Computed values

At the PET-OMat-S (machine-learned potential) level, HfZrCN (Pm) shows a B_0 of 235 GPa.